DFT results

the gas-phase ligand exchange IrF6 + Al(CH3)3 → Ir(CH3)F5 + Al(CH3)2F; ωB97X-D3(BJ); Ir-C distance (new bond in the first product) 2.06 Å; Ir-C Mayer bond order (new bond in the first product) 0.98; Hirshfeld charge on the Ir in the first product 0.80 e; Al-F distance (new bond in the second product) 1.67 Å; Al-F Mayer bond order (new bond in the second product) 1.06; Hirshfeld charge on the Al in the second product 0.65 e
the gas-phase ion-pair formation e⁻ + AsMe2(NCO) → AsMe2⁺ + NCO⁻ + e⁻; r²SCAN-D4//ωB97X-D3(BJ) (remark: not checked against measurements); thermochemical threshold energy at 0 K 7.97 eV
Ru(PF₂)(PF₃)₂* fragmentation step giving Ru(PF₂)(PF₃)* + PF₃* on an Ru(0001) slab; r²SCAN+rVV10//rev-vdW-DF2 (remark: the same calculation in rev-vdW-DF2 missed its lab check; an earlier saddle may be higher); activation barrier from the adsorbed reactant 0.31 eV
bare (110) face of tungsten, reaction CH3SO3* → CH3* + SO2* + O* at a full inhibitor layer of methanesulfonic acid (bound by MeSO3H → CH3SO3* + ½ H2; 6.1 per nm²), 1.48 nm² cell; rev-vdW-DF2//r²SCAN+rVV10 (remark: r2SCAN+rVV10 missed its lab check on layers' densities and losses; other bonds change too); activation barrier 1.30 eV; largest barrier from a minimum on the path itself 2.67 eV
Br adatom layer on Al₃Sc(111) terminated by both Al and Sc atoms, 1.16 nm² cell; r²SCAN+rVV10//rev-vdW-DF2 (remark: not checked against measurements); mean formation energy per adsorbate (0.9 per nm², against Br2(g)) -2.46 eV; mean formation energy per adsorbate (1.7 per nm², against Br2(g)) -2.48 eV; mean formation energy per adsorbate (3.4 per nm², against Br2(g)) -2.42 eV; mean formation energy per adsorbate (4.3 per nm², against Br2(g)) -2.38 eV; mean formation energy per adsorbate (5.2 per nm², against Br2(g)) -2.36 eV; mean formation energy per adsorbate (6.0 per nm², against Br2(g)) -2.31 eV
a free-standing (101) film of 7 cation layers cut from polar orthorhombic (Pca21) HfO2, polar axis c, bare; one-shot HSE06 on r²SCAN+rVV10 orbitals and geometries (remark: not checked against measurements; it may have no barrier to the lower form; only metastable; the k-mesh can miss a band edge); electron affinity (from the bulk band edge, polarization's positive face) 0.22 eV; electron affinity (from the bulk band edge, polarization's negative face) 2.52 eV
single iridium adatom on copper (100) subjected to 3% in-plane biaxial compression; RPBE (remark: the same calculation in r2SCAN+rVV10 missed its lab check on metal adatoms); adsorption energy from the free atom (negative if bound) -4.282 eV
silicon-rich amorphous SiN:H network in which H makes up 13% of the atoms (Si₅₂N₅₆H₁₆ cell), reaction Si-N + H2 → Si-H + H-N of one molecule with one Si-N bond, at one 1.75 Å bond picked as typical, with the attacked Si bonded to 4 N, and the leaving N to 3 Si at angles of 125° and 127° to the bond; rev-vdW-DF2 on r²SCAN+rVV10 geometries (remark: not checked against measurements; the glass is a bond-switching model); energy of the molecule beside the bond before it reacts (relative to the free gas and the empty glass) -0.16 eV
a free-standing (101) film of 8 cation layers cut from polar orthorhombic (Pca21) Hf0.5Zr0.5O2, polar axis c, Hf and Zr in alternate planes, with 3 H2O taken up on each face per 37 Å² cell; LDA on r²SCAN+rVV10 geometries (remark: not checked against measurements; includes the effect of the field from its faces' net charge; it may have no barrier to the lower form; only metastable); excess energy per surface area (mean of both faces, relative to the crystal and free H2O at 0 K) -0.265 J/m²; energy relative to the bulk monoclinic (P21/c) phase and free H2O at 0 K -32.7 meV per cation
free pair of neutral cadmium and tin atoms, lowest electronic state found, classical scattering by the repulsive part of the potential, by centre-of-mass energy; scalar-relativistic ωB97M-V (remark: not checked against measurements); momentum-transfer cross section (at 100 eV) 5.45 Å²; momentum-transfer cross section (at 300 eV) 3.57 Å²; momentum-transfer cross section (at 1000 eV) 1.99 Å²; momentum-transfer cross section (at 3000 eV) 1.09 Å²
Al(CH₃CH(CH₂)CH₃)Cl₂ on the Al-terminated Al₃Ti(110) surface; rev-vdW-DF2 (remark: this method missed its lab check); adsorption energy (negative if bound) -1.92 eV; formation energy (against Al(s), CH4(g), HCl(g) and H2(g)) -1.53 eV
[Ru(C₃H₄N₂)(H₂O)₅]3+ in water, octahedral, doublet, ligand bound by 1 ring N, protonated at ring N; ligand, in any protonation state: pyrazole; ωB97M-V/SMD//B3LYP-D4 with no outer waters; Wiberg bond order from Ru to the ligand's ring N 0.58; lowest Wiberg bond order from Ru to water 0.33; highest Wiberg bond order from Ru to water 0.40
the aqueous equilibrium [Al(H2O)6]³⁺ + C2H3O2⁻ ⇌ [Al(C2H3O2)(H2O)5]²⁺ + H2O, ligand, in any protonation state: acetate; ωB97M-V/SMD//B3LYP-D4 with no outer waters (remark: this method missed its lab check; the method's mean absolute error on like measurements is 8.1 log units); log10 of the binding constant at 25 °C 13.7; standard Gibbs energy of reaction at 25 °C -78.3 kJ/mol
O_i in a TiN(001)/a-Al₂O₃/TiN(001) stack with 5.2 extra O atoms/nm², 2.1 Å from the electrode's outer plane at interface 2, 8.6×10¹³ per cm²; r²SCAN (remark: one site in one model; the defect moves or rebonds away from this site; includes another atom's leaving its site); number of Bader electrons that the electrode gains from the defect -1.49; length of the O atom's shortest bond, to Al 1.87 Å; Bader charge of the O atom -1.40 e
InP (F-43m), Ga on P's site at the perfect screw dislocation, Burgers vector 1/2⟨110⟩, line along ⟨110⟩, core structure: glide set, reconstructed with a double period, one defect per 16.7 Å of line; r²SCAN (remark: this method missed its lab check in Si); binding energy to the dislocation (positive if they attract, charge 0) 1.71 eV; binding energy to the dislocation (positive if they attract, charge -1) 1.39 eV
H_i defect in amorphous In-Zn oxide, cation ratio In:Zn = 2:1, 168-atom sample no. 3; HISS (remark: a learned potential made the glass; the activation energy is too high, to judge by measurements); long-range migration barrier from the deepest site (charge +1) 1.90 eV
decomposition of chemisorbed OH into hydrogen and oxygen adatoms on Mo(110) pre-covered with 8.0 oxygen atoms per nm², 1.12 nm² cell; r²SCAN+rVV10//rev-vdW-DF2 (remark: not checked against measurements); reaction energy (each species adsorbed separately) -0.65 eV
H₃O⁺-promoted hydrolysis of the Si–N bond of the Si3N4 model cluster Si(NHSiH₃)₂(NH₂)-NH₂ in water, 3 further explicit waters, etchant at 1 mol/L, associative path; LC-ωPBE-D3(BJ)/SMD//B3LYP-D4 (remark: this method missed its lab check); Gibbs energy of the reactant complex relative to the separated reactants (25 °C) -20.1 kJ/mol; Gibbs energy of the first intermediate relative to the separated reactants (adduct, 25 °C) -17.2 kJ/mol; Gibbs energy of the second intermediate relative to the separated reactants (adduct, 25 °C) -7.6 kJ/mol; Gibbs energy of the third transition state relative to the separated reactants (2 H transfers, 25 °C) -5.9 kJ/mol; Gibbs energy of the third intermediate relative to the separated reactants (adduct, 25 °C) -59.0 kJ/mol; Gibbs energy of the fourth transition state relative to the separated reactants (Si-N breaks, 25 °C) -43.0 kJ/mol
Si(001)-(2×1):H surface with SB steps of the rebonded type, bare only at the reaction site, reaction AsH2C(CH3)3(g) → AsHC(CH3)3* + H* (dissociative adsorption) at two neighbouring rebonded atoms at a step's foot (bare Si and bare Si), 4.73 nm² cell; rev-vdW-DF2//r²SCAN+rVV10 (remark: r2SCAN+rVV10 missed its lab check on barriers; a lower path may exist); activation barrier (from the adsorbed state) 0.08 eV; transition-state energy (relative to the separated reactants) -1.26 eV; reverse barrier 1.64 eV
gas-phase negative ion formation via e⁻ + C₂HF₅ → C₂F₅⁻ + H, parent molecule: pentafluoroethane; PBE0-D3(BJ)//ωB97X-D3(BJ) (remark: not checked against measurements); thermochemical threshold energy at 0 K 2.55 eV
Y adatom on a free-standing 1T-SnS₂ monolayer with a nearest-neighbour S divacancy across the layer, one vacancy in the top and one in the bottom face; RPBE on r²SCAN+rVV10 geometries (remark: not checked against measurements; a trap on the path costs more to leave); barrier to pass through the sheet from where it lands 0.73 eV
polar orthorhombic (Pca21) Hf0.5Zr0.5O2, clamped to the polar phase's (001) plane at -2% biaxial strain, in its own lowest orientation, one quasi-random Hf16Zr16O64 cell; r²SCAN+rVV10 (remark: not checked against measurements); shortest edge of the pseudocubic cell 4.939 Å; middle edge of the pseudocubic cell 5.145 Å; longest edge of the pseudocubic cell 5.268 Å
amorphous In-Ga-Zn-O (In:Ga:Zn = 1:2:1), O atom (bonded to 1 In, 1 Ga and 1 Zn at 1.92 to 2.05 Å), defect-free, quenched sample 3; HSE06 on r²SCAN geometries (remark: such values missed their lab check; a learned potential made the glass); quadrupole coupling C_Q of ¹⁷O 4.25 MHz
fluorinated β-Ga2O3(010), with 11.6 F per nm², reaction Ga* + 3 F* + HBr(g) → Ga vacancy + GaF2Br(g) + HF(g) at a top Ga atom (originally bonded to 3 F and 2 O), 1.37 nm² cell; r²SCAN+rVV10 (remark: this method missed its lab check on which materials etch; the surface is metastable, as it has a lower form); overall reaction energy per atom removed 4.40 eV